r2SCAN+rVV10 gives the cubic LaAlO₃ (100)/BaO₂ (001) interface an interfacial work of separation of 1.68 J m-2, a smallest cross-interface atomic separation of 1.88 angstrom and an interface dipole Δ of 1.11 eV.

r2SCAN+rVV10 gives Os (0001) deposited on W₂C (111) an interfacial work of separation of 4.29 J m-2, a Wad (capped at 2γ_metal) of 4.29 J m-2, a contact angle of 79.8 ° and an interface spacing of 1.82 angstrom.

r2SCAN+rVV10 gives the CaO (100)/GaGeTe (0001) interface an interfacial work of separation of 0.333 J m-2, a smallest cross-interface atomic separation of 3.40 angstrom and an interface dipole Δ of -0.136 eV.

r2SCAN+rVV10 predicts that P63/mmc MoS2(0001) on Pnma NdBO3(011) has an interfacial work of separation of 0.442 J m-2, a smallest cross-interface atomic separation of 3.15 angstrom and an interface dipole Δ of 0.288 eV.

r2SCAN+rVV10 gives the NaF (100)/Y₆WO₁₂ (011̄2) interface an interfacial work of separation of 0.607 J m-2, a smallest cross-interface atomic separation of 2.16 angstrom and an interface dipole Δ of -1.56 eV.

r2SCAN+rVV10 predicts that I4/mmm In(101) on I41/a BaMoO4(001) (remark: this method failed a lab check: work of separation) has an interfacial work of separation of 0.379 J m-2.

r2SCAN+rVV10 gives Pm-3m LaB6(111) on P-62m Pd2Si(0001) an interfacial work of separation of 2.13 J m-2, a smallest cross-interface atomic separation of 2.17 angstrom and a contact potential difference Φ(LaB₆) − Φ(Pd₂Si) of -0.453 eV.

r2SCAN+rVV10 predicts that P63/mmc Ti(10-11) on Pm-3m CsCl(110) (remark: this method failed a lab check: work of separation) has an interfacial work of separation of 0.595 J m-2.

r2SCAN+rVV10 predicts that Pnma GdScO3(100) on Pnma YScO3(100) has an interfacial work of separation of 3.28 J m-2, a smallest cross-interface atomic separation of 2.09 angstrom and an interface dipole Δ of 0.00112 eV.

r2SCAN+rVV10 predicts that F-43m ZnTe(100) on Pnma BaCeO3(010), fit 2 has an interfacial work of separation of 0.965 J m-2, a smallest cross-interface atomic separation of 1.89 angstrom and an interface dipole Δ of 2.50 eV.

r2SCAN+rVV10 predicts that the NaCl (100)/HgI₂ (001) interface has an interfacial work of separation of 0.150 J m-2, a smallest cross-interface atomic separation of 3.50 angstrom and an interface dipole Δ of -0.00134 eV.

r2SCAN+rVV10 predicts that the Ta₂Ni (211)/tetragonal GeO₂ (100) interface (remark: this method failed a lab check: work of separation) has an interfacial work of separation of 4.49 J m-2.